Simulation summary

compound	case	theory	remark	result
aqueous cleavage of the Si-O bond of Si(OH)2-O in the ring Si(OH)2O(SiH2O)2 (a cluster model of strained SiO2) by HO2⁻ (keeping its O-O bond)	extra explicit waters: 3, etchant: 1 M, mechanism: associative	ωB97M-V/C-PCM//B3LYP-D4	this method missed its lab check	effective activation Gibbs energy at 25 °C (maximum rise above the lowest preceding minimum, reactants included) 49.9 kJ/mol; log10 of the per-bond transition state theory rate in s⁻¹ at 25 °C in 1 M etchant 4.0
H3O⁺-assisted cleavage of the Si–Ge bond by HF in water for the Si(OH)3-GeH3 cluster model of SiGe	microsolvated by 3 additional H2O, c(preassociated etchant) = 1 mol/L, associative path	LC-ωPBE-D3(BJ)/SMD//B3LYP-D4	this method missed its lab check; ωB97M-V's barriers for Ge and SiGe are far above those from measured etch rates	effective activation Gibbs energy at 25 °C (maximum rise above the lowest preceding minimum, reactants included) 96.6 kJ/mol; log₁₀(k_TST/s⁻¹) per bond (25 °C, [preassociated etchant] = 1 M) -4.1
cleavage of the Si–N bond of the silicon nitride cluster model Si(OH)3-NH2 by NH3 in aqueous solution	extra explicit waters: 3, etchant: 1 M, mechanism: associative	DLPNO-CCSD(T)/CBS//B3LYP-D4 plus ωB97M-V/SMD solvation	this method missed its lab check; ωB97M-V's Si-N barriers are far below those from measured etch rates	effective activation Gibbs energy at 25 °C (maximum rise above the lowest preceding minimum, reactants included) 55.5 kJ/mol; log10 of the per-bond transition state theory rate in s⁻¹ at 25 °C in 1 M etchant 3.1
cleavage of the Si–Si bond in the Si cluster model SiH2(SiH3)-SiH3 by aqueous F⁻	extra explicit waters: 4, etchant: 1 M, mechanism: associative	DLPNO-CCSD(T)/CBS//B3LYP-D4 plus ωB97M-V/SMD solvation	this method missed its lab check	effective activation Gibbs energy at 25 °C (maximum rise above the lowest preceding minimum, reactants included) 120.3 kJ/mol; log10 of the per-bond transition state theory rate in s⁻¹ at 25 °C in 1 M etchant -8.3
reaction of H3O⁺(aq) with the SiO2 model cluster SiF3-OSi(OH)3 that hydrolyzes the Si–O bond	with 1 more explicit water and 1 M etchant, adduct-forming associative path	PBE0-D3(BJ)/SMD//B3LYP-D4	this method missed its lab check; a lower path may exist; with so few waters the barrier may be far off	effective activation Gibbs energy at 25 °C (maximum rise above the lowest preceding minimum, reactants included) 106.5 kJ/mol; log10 of the per-bond transition state theory rate in s⁻¹ at 25 °C in 1 M etchant -5.9
aqueous cleavage of the Si-Ge bond of Si(OH)-Ge at a corner of a ten-atom cage cut from silicon and capped with H, as on a (111) face, with Si elsewhere (a cluster model of SiGe) by OH⁻	3 extra explicit H2O, [etchant] = 1 M, associative alternative to the lowest pathway found	ωB97M-V/C-PCM//B3LYP-D4	this method missed its lab check; ωB97M-V's barriers for Ge and SiGe are far above those from measured etch rates	effective activation Gibbs energy at 25 °C (maximum rise above the lowest preceding minimum, reactants included) 54.9 kJ/mol
OH⁻ attack on cluster-modeled low-k organosilicate (Si(CH3)(OH)2-OSiH3) in water with Si-O bond rupture	extra explicit waters: 4, etchant: 1 M, mechanism: associative	LC-ωPBE-D3(BJ)/SMD//B3LYP-D4	this method missed its lab check	effective activation Gibbs energy at 25 °C (maximum rise above the lowest preceding minimum, reactants included) 68.2 kJ/mol; log10 of the per-bond transition state theory rate in s⁻¹ at 25 °C in 1 M etchant 0.8
the aqueous oxidation of the Si-B bond of SiF3-BH3⁻ (a cluster model of boron-doped silicon) by peracetic acid	3 further explicit waters, etchant at 1 mol/L, an alternative to the lowest path found, one-step oxidation	ωB97M-V/C-PCM//B3LYP-D4	this method missed its lab check	effective activation Gibbs energy at 25 °C (maximum rise above the lowest preceding minimum, reactants included) 129.8 kJ/mol
breaking in water of the silicon–oxygen bond of SiF3-OSiH3, a cluster mimicking SiO2, by NH2OH binding through its own oxygen	extra explicit waters: 3, etchant: 1 M, mechanism: associative	DLPNO-CCSD(T)/CBS//B3LYP-D4 plus ωB97M-V/SMD solvation	this method missed its lab check	effective activation Gibbs energy at 25 °C (maximum rise above the lowest preceding minimum, reactants included) 50.4 kJ/mol; log10 of the per-bond transition state theory rate in s⁻¹ at 25 °C in 1 M etchant 4.0
Sn-O bond cleavage of the Sn(OH)3-OGa(OH)2(H2O) cluster for an oxide of In, Ga, Zn or Sn such as IGZO or ITO, by H3PO4 in aqueous solution	3 additional explicit H₂O, etchant at 1 mol L⁻¹, path starting with binding of the new group at the metal center	PBE0-D3(BJ)/SMD//B3LYP-D4	this method missed its lab check; a lower path may exist; the metal has fewer neighbors than in many solids, so may react far more easily than its film; the metal may hold too few waters; ωB97M-V's barriers on metals are below measured ones; forms with a further bridge, which can be much lower, were left out	effective activation Gibbs energy at 25 °C (maximum rise above the lowest preceding minimum, reactants included) 61.5 kJ/mol; log10 of the per-bond transition state theory rate in s⁻¹ at 25 °C in 1 M etchant 2.0
HF2⁻-mediated Sn–O bond scission in the SnO2 model cluster Sn(OH)2F-OSn(OH)3 in water	+3 explicit H₂O, c(etchant) = 1 mol/L, metal first coordinates the entering group, alternative to the most favorable path found	PBE0-D3(BJ)/SMD//B3LYP-D4	this method missed its lab check; the metal has fewer neighbors than in many solids, so may react far more easily than its film; the metal may hold too few waters; ωB97M-V's barriers on metals are below measured ones; forms with a further bridge, which can be much lower, were left out	effective activation Gibbs energy at 25 °C (maximum rise above the lowest preceding minimum, reactants included) 76.2 kJ/mol
reaction of H3O⁺(aq) with the SiCN model cluster SiF3-N(CH3)2 that hydrolyzes the Si–N bond	extra explicit waters: 3, etchant: 1 M, mechanism: associative	ωB97M-V/SMD//B3LYP-D4	this method missed its lab check; ωB97M-V's Si-N barriers are far below those from measured etch rates	ΔG‡(25 °C, largest rise from reactants or any earlier minimum, incl. off-path) 60.9 kJ/mol; log10 of the per-bond transition state theory rate in s⁻¹ at 25 °C in 1 M etchant 2.1
H2F3⁻-mediated Si–N bond scission in the SiCN model cluster Si(CH3)(OH)2-NHSiH3 in water	extra explicit waters: 3, etchant: 1 M, mechanism: associative	ωB97M-V/SMD//B3LYP-D4	this method missed its lab check; ωB97M-V's Si-N barriers are far below those from measured etch rates	effective activation Gibbs energy at 25 °C (maximum rise above the lowest preceding minimum, reactants included) 51.9 kJ/mol; log10 of the per-bond transition state theory rate in s⁻¹ at 25 °C in 1 M etchant 3.7; Eyring log(k_2/M⁻¹ s⁻¹) per bond at 25 °C and infinite dilution 3.7
the aqueous cleavage of the Si-O bond of Si(OSiH3)2(CH3)-OSiH3 (a cluster model of a low-k organosilicate) by H3PO4 with H3O⁺	3 further explicit waters, etchant at 1 mol/L, its parts already together, direct path with no adduct	ωB97M-V/SMD//B3LYP-D4	this method missed its lab check	effective activation Gibbs energy at 25 °C (maximum rise above the lowest preceding minimum, reactants included) 79.0 kJ/mol; log₁₀(k_TST/s⁻¹) per bond (25 °C, [preassociated etchant] = 1 M) -1.0
cleavage of the Si–Br bond in the Si(SiH3)3–Br cluster model of halogen-etched silicon by HF2⁻ in aqueous solution	extra explicit waters: 2, etchant: 1 M, mechanism: associative	ωB97M-V/C-PCM//B3LYP-D4	this method missed its lab check; rough, as its top isn't a saddle	effective activation Gibbs energy at 25 °C (maximum rise above the lowest preceding minimum, reactants included) 33.7 kJ/mol; log10 of the per-bond transition state theory rate in s⁻¹ at 25 °C in 1 M etchant 6.9
Si–Si bond breaking by HF attack on SiH(SiH3)2-SiH3 in water (cluster model for Si)	with 1 more explicit water and 1 M etchant, adduct-forming associative path	PBE0-D3(BJ)/SMD//B3LYP-D4	this method missed its lab check	effective activation Gibbs energy at 25 °C (maximum rise above the lowest preceding minimum, reactants included) 163.9 kJ/mol; log10 of the per-bond transition state theory rate in s⁻¹ at 25 °C in 1 M etchant -15.9
the aqueous cleavage of the Si-O bond of Si(OSiH3)(OH)2-OSiH3 (a cluster model of SiO2) by water	6 further explicit waters, in pure water, an alternative to the lowest path found, associative path	ωB97M-V/SMD//B3LYP-D4	this method missed its lab check	effective activation Gibbs energy at 25 °C (maximum rise above the lowest preceding minimum, reactants included) 78.4 kJ/mol
O-O-bond-conserving cleavage of the Si-N bond of Si(OH)2F-NHSiH3 by anionic HO2⁻ in water (cluster model of silicon nitride)	extra explicit waters: 3, etchant: 1 M, mechanism: associative	LC-ωPBE-D3(BJ)/SMD//B3LYP-D4	this method missed its lab check; ωB97M-V's Si-N barriers are far below those from measured etch rates	effective activation Gibbs energy at 25 °C (maximum rise above the lowest preceding minimum, reactants included) 44.6 kJ/mol; log10 of the per-bond transition state theory rate in s⁻¹ at 25 °C in 1 M etchant 5.0
H3PO4-assisted hydrolysis of the Ge–Ge bond in the germanium cluster model Ge(OH)3-GeH3 in aqueous solution	extra explicit waters: 3, etchant: 1 M, mechanism: associative	ωB97M-V/SMD//B3LYP-D4	this method missed its lab check; ωB97M-V's barriers for Ge and SiGe are far above those from measured etch rates	effective activation Gibbs energy at 25 °C (maximum rise above the lowest preceding minimum, reactants included) 162.2 kJ/mol; log10 of the per-bond transition state theory rate in s⁻¹ at 25 °C in 1 M etchant -15.6; Eyring log(k_2/M⁻¹ s⁻¹) per bond at 25 °C and infinite dilution -15.6
reaction in water of the HF2⁻ anion with the silicon nitride model compound Si(OH)3-NHSiH3 to break the Si–N bond	extra explicit waters: 4, etchant: 1 M, mechanism: associative	ωB97M-V/SMD//B3LYP-D4	this method missed its lab check; ωB97M-V's Si-N barriers are far below those from measured etch rates	effective activation Gibbs energy at 25 °C (maximum rise above the lowest preceding minimum, reactants included) 49.7 kJ/mol; log10 of the per-bond transition state theory rate in s⁻¹ at 25 °C in 1 M etchant 4.1; Eyring log(k_2/M⁻¹ s⁻¹) per bond at 25 °C and infinite dilution 4.1
H3PO4/H3O⁺ pathway for Si–N cleavage of the SiO_xN_y model cluster Si(OSiH3)(NH2)2-NHSiH3 in water	microsolvated by 3 additional H2O, c(preassociated etchant) = 1 mol/L, associative path	PBE0-D3(BJ)/SMD//B3LYP-D4	this method missed its lab check; probably overstates the barrier, as another protonated group would leave first; ωB97M-V's Si-N barriers are far below those from measured etch rates	effective activation Gibbs energy at 25 °C (maximum rise above the lowest preceding minimum, reactants included) 39.2 kJ/mol; log₁₀(k_TST/s⁻¹) per bond (25 °C, [preassociated etchant] = 1 M) 5.9
the aqueous cleavage of the Si-Ge bond of SiH(OH)2-GeH3 (a cluster model of SiGe) by acid hydrolysis with H3O⁺	3 further explicit waters, etchant at 1 mol/L, an alternative to the lowest path found, associative path	LC-ωPBE-D3(BJ)/SMD//B3LYP-D4	this method missed its lab check; a structure keeps a stray imaginary mode; probably too high, as the hydronium must stay beside the bond; ωB97M-V's barriers for Ge and SiGe are far above those from measured etch rates	effective activation Gibbs energy at 25 °C (maximum rise above the lowest preceding minimum, reactants included) 150.1 kJ/mol
aqueous cleavage of the Si-N bond of Si(OPO(OH)2)(OH)2-NHSiH3 (a cluster model of nitride in phosphoric acid) by two HF	associative mechanism, not the lowest pathway located, 3 additional explicit waters, preformed etchant complex at 1 mol/L	PBE0-D3(BJ)/SMD//B3LYP-D4	this method missed its lab check; ωB97M-V's Si-N barriers are far below those from measured etch rates	effective activation Gibbs energy at 25 °C (maximum rise above the lowest preceding minimum, reactants included) 31.6 kJ/mol
the aqueous cleavage of the Si-Ge bond of Si(OH)3-GeH3 (a cluster model of SiGe) by water (helped by H3PO4)	3 further explicit waters, etchant at 1 mol/L, an alternative to the lowest path found, associative path	ωB97M-V/SMD//B3LYP-D4	this method missed its lab check; ωB97M-V's barriers for Ge and SiGe are far above those from measured etch rates	effective activation Gibbs energy at 25 °C (maximum rise above the lowest preceding minimum, reactants included) 96.2 kJ/mol